First-principles data

AlTaO4 (space group I41md, #109), 600 K
functional: r2SCAN meta-GGA
phonon frequency at 50% of cumulative κ_lat (grain size 100 nm): 96 cm⁻¹
phonon frequency at 90% of cumulative κ_lat (grain size 100 nm): 312 cm⁻¹

KLa2TaO6 (space group C2/m, #12), 300 K
functional: r2SCAN meta-GGA
phonon frequency at 50% of cumulative κ_lat (grain size 100 nm): 59 cm⁻¹
phonon frequency at 90% of cumulative κ_lat (grain size 100 nm): 209 cm⁻¹

ZnVO3 (space group Pnma, #62), 300 K
functional: r2SCAN+U
phonon frequency at 50% of cumulative κ_lat (grain size 100 nm): 108 cm⁻¹
phonon frequency at 90% of cumulative κ_lat (grain size 100 nm): 296 cm⁻¹

alpha-Co2P2O7 (space group P21/c), at 300 K
functional: r2SCAN+U
phonon frequency at 50% of cumulative κ_lat (grain size 100 nm): 72 cm⁻¹
phonon frequency at 90% of cumulative κ_lat (grain size 100 nm): 203 cm⁻¹

Ca3P3N7 (space group P2/c), at 300 K
functional: r2SCAN meta-GGA
phonon frequency at 50% of cumulative κ_lat (grain size 100 nm): 122 cm⁻¹
phonon frequency at 90% of cumulative κ_lat (grain size 100 nm): 593 cm⁻¹

Zn2MnSe3 (space group Cc, #9), 300 K
functional: r2SCAN meta-GGA
phonon frequency at 50% of cumulative κ_lat (grain size 100 nm): 55 cm⁻¹
phonon frequency at 90% of cumulative κ_lat (grain size 100 nm): 119 cm⁻¹

α-Sm2S3, 300 K
functional: r2SCAN meta-GGA
phonon frequency at 50% of cumulative κ_lat (grain size 100 nm): 63 cm⁻¹
phonon frequency at 90% of cumulative κ_lat (grain size 100 nm): 136 cm⁻¹

LaSeF (space group P-6m2), at 600 K
functional: r2SCAN meta-GGA
phonon frequency at 50% of cumulative κ_lat (grain size 100 nm): 82 cm⁻¹
phonon frequency at 90% of cumulative κ_lat (grain size 100 nm): 131 cm⁻¹

RbBe2PH2 (space group Cmcm, #63), 300 K
functional: r2SCAN meta-GGA
phonon frequency at 50% of cumulative κ_lat (grain size 100 nm): 158 cm⁻¹
phonon frequency at 90% of cumulative κ_lat (grain size 100 nm): 556 cm⁻¹

AgGe2As3 (space group Cc, #9), 300 K
functional: r2SCAN meta-GGA
phonon frequency at 50% of cumulative κ_lat (grain size 100 nm): 48 cm⁻¹
phonon frequency at 90% of cumulative κ_lat (grain size 100 nm): 115 cm⁻¹

LiCrW2O8 (space group C2/c, #15), 300 K
functional: r2SCAN+U
phonon frequency at 50% of cumulative κ_lat (grain size 100 nm): 74 cm⁻¹
phonon frequency at 90% of cumulative κ_lat (grain size 100 nm): 296 cm⁻¹

scrutinyite-type SnO2, 600 K
functional: r2SCAN meta-GGA
phonon frequency at 50% of cumulative κ_lat (grain size 100 nm): 108 cm⁻¹
phonon frequency at 90% of cumulative κ_lat (grain size 100 nm): 300 cm⁻¹

Cu4ZnFeGe2S8 (space group Amm2, #38), 600 K
functional: r2SCAN meta-GGA
phonon frequency at 50% of cumulative κ_lat (grain size 100 nm): 51 cm⁻¹
phonon frequency at 90% of cumulative κ_lat (grain size 100 nm): 99 cm⁻¹

EuMg2Sb2 (space group P-3m1, #164), 300 K
functional: r2SCAN+rVV10
phonon frequency at 50% of cumulative κ_lat (grain size 100 nm): 62 cm⁻¹
phonon frequency at 90% of cumulative κ_lat (grain size 100 nm): 99 cm⁻¹

trechmannite AgAsS2, 300 K
functional: r2SCAN meta-GGA
phonon frequency at 50% of cumulative κ_lat (grain size 100 nm): 22 cm⁻¹
phonon frequency at 90% of cumulative κ_lat (grain size 100 nm): 53 cm⁻¹

YGaTeO6 (space group P-31c, #163), 300 K
functional: r2SCAN meta-GGA
phonon frequency at 50% of cumulative κ_lat (grain size 100 nm): 92 cm⁻¹
phonon frequency at 90% of cumulative κ_lat (grain size 100 nm): 227 cm⁻¹

Ag2GaAlO4 (space group P-3m1), at 300 K
functional: r2SCAN meta-GGA
phonon frequency at 50% of cumulative κ_lat (grain size 100 nm): 129 cm⁻¹
phonon frequency at 90% of cumulative κ_lat (grain size 100 nm): 354 cm⁻¹

Zn3GaAlSe6 (space group R3, #146), 600 K
functional: r2SCAN meta-GGA
phonon frequency at 50% of cumulative κ_lat (grain size 100 nm): 41 cm⁻¹
phonon frequency at 90% of cumulative κ_lat (grain size 100 nm): 73 cm⁻¹

ZrF4 (space group P21/c, #14), 600 K
functional: r2SCAN meta-GGA
phonon frequency at 50% of cumulative κ_lat (grain size 100 nm): 72 cm⁻¹
phonon frequency at 90% of cumulative κ_lat (grain size 100 nm): 217 cm⁻¹

Sc2AlMoO6 (space group R3, #146), 600 K
functional: r2SCAN+U
phonon frequency at 50% of cumulative κ_lat (grain size 100 nm): 108 cm⁻¹
phonon frequency at 90% of cumulative κ_lat (grain size 100 nm): 249 cm⁻¹

CoAs2O4 (space group P42/m), at 600 K
functional: r2SCAN+U
phonon frequency at 50% of cumulative κ_lat (grain size 100 nm): 55 cm⁻¹
phonon frequency at 90% of cumulative κ_lat (grain size 100 nm): 268 cm⁻¹

La3ONS2 (space group C2/m, #12), 300 K
functional: r2SCAN meta-GGA
phonon frequency at 50% of cumulative κ_lat (grain size 100 nm): 64 cm⁻¹
phonon frequency at 90% of cumulative κ_lat (grain size 100 nm): 139 cm⁻¹

Ag2ZrTeO6 (space group R-3, #148), 600 K
functional: r2SCAN meta-GGA
phonon frequency at 50% of cumulative κ_lat (grain size 100 nm): 120 cm⁻¹
phonon frequency at 90% of cumulative κ_lat (grain size 100 nm): 270 cm⁻¹

BaZnCr2O8 (space group R-3, #148), 300 K
functional: r2SCAN meta-GGA
phonon frequency at 50% of cumulative κ_lat (grain size 100 nm): 58 cm⁻¹
phonon frequency at 90% of cumulative κ_lat (grain size 100 nm): 182 cm⁻¹